- C (#227), Al substitutional (Al$_{C}$), charge +1, spin 1, about C3v symmetry, nucleus: C with 4 C at 1.54 to 1.56 Å, 2.53 Å from the atom with the most spin, mean of 3 alike: PBEsol on HSE06 geometries (remark: probably depends on the cell's size) carbon-13 contact hyperfine coupling 0.62 MHz, dipolar ¹³C hyperfine coupling constant T (A∥ = a$_{iso}$ + 2T) 0.61 MHz, Voronoi spin population of the atom 0.009 electrons
- 4H-SiC, interstitial Si (Si$_{i}$), 4H polytype, charge +3, spin 1/2, about C3v symmetry, nucleus: C with 4 Si at 1.82 to 1.90 Å, 4.1 Å from the atom with the most spin, mean of 3 alike: PBEsol on HSE06 geometries (remark: this charge is never the stable one) carbon-13 contact hyperfine coupling 26.6 MHz, dipolar ¹³C hyperfine coupling constant T (A∥ = a$_{iso}$ + 2T) 2.34 MHz, Voronoi spin population of the atom 0.024 electrons